First-principles data

Calculations on MnTe (space group Cmc21) (-0.75% uniaxial strain along [010]) with PBEsol (remark: doubtful) yield an effective mass of electrons of 1.07 mₑ.
With PBEsol, we obtain for TaNbO$_{5}$ (space group #107) an effective mass of electrons of 0.39 mₑ.
Experiment gives WO3 (P21/c) an electron mass of 0.9 m_e (298 K, approximate value). With PBE, we obtain for WO$_{3}$ (space group #221) (remark: doubtful) an effective mass of electrons of 0.24 mₑ.
Calculations on orthorhombic MgSiN2 (space group Pna21) (+1.6% biaxial strain in the (001) plane, other dimensions held) with PBEsol+D3 yield an effective mass of electrons of 0.33 mₑ.
With r2SCAN, we obtain for SnGeSi$_{2}$O$_{8}$ (space group #35) (-3% biaxial strain in the (001) plane, other dimensions held) an effective mass of electrons of 0.37 mₑ.
With PBEsol, we obtain for Al$_{5}$P$_{2}$As$_{3}$ (space group #160) an effective mass of electrons of 0.32 mₑ.
With LDA, we obtain for ZrSnO$_{4}$ (space group #5) (+0.5% biaxial strain in the (001) plane) an effective mass of electrons of 0.75 mₑ.
Calculations on Zn2SnGeO6 (space group R3) (+1.5% biaxial strain in the (0001) plane) with PBE yield an effective mass of electrons of 0.17 mₑ.